When the (011) surface plane of LiMgMnIn₁₃GaAs₁₆ (C2, #5) is calculated with r²SCAN+rVV10, the surface energy is 0.71 J/m². We ran r²SCAN+rVV10 on the (021) surface plane of BaAl₂Te₄ (barium aluminum telluride) (P2/m, #10) and found that its surface energy is 0.43 J/m². We ran r2SCAN meta-GGA on the (210) surface of TiIrSi (F-43m) and found that its surface energy is 1.78 J/m². When the (110) surface plane of Ca₂Pd₆B (calcium palladium boride) (Fm-3m, #225) is calculated with DFT (PBEsol), the surface energy is 1.60 J/m². When the (01-15) surface plane of NaBiHf₂O₆ (sodium bismuth hafnium oxide) (R3, #146) is calculated with r2SCAN meta-GGA, the surface energy is 1.29 J/m². When the (111) surface of CsAlO(TeO3) (Pna21) is calculated with r2SCAN meta-GGA (remark: perhaps lowered by a distortion), the surface energy is 0.61 J/m². When the (20-21) surface of Sr2Th3Si3C (P63/mcm) is calculated with r2SCAN meta-GGA, the surface energy is 0.95 J/m². We ran r2SCAN meta-GGA on the (010) surface plane of intermetallic Ni₆IrZn₃Al₂ (P1, #1) (no spin) and found that its surface energy is 2.01 J/m². When the (110) surface plane of sodium bismuth sulfide (NaBiS₂) (Fd-3m, #227) is calculated with r2SCAN meta-GGA, the surface energy is 0.37 J/m². When the (10-1) surface plane of FeNiSi₂ (iron nickel silicide) (P2₁, #4) is calculated with r2SCAN meta-GGA, the surface energy is 1.80 J/m². We ran r2SCAN meta-GGA on the (010) surface plane of Mg₄ZrN₄ (magnesium zirconium nitride) (P-1, #2) and found that its surface energy is 1.46 J/m². When the (20-1) surface of LaNb2O6 (C2/m) is calculated with r2SCAN meta-GGA, the surface energy is 0.57 J/m².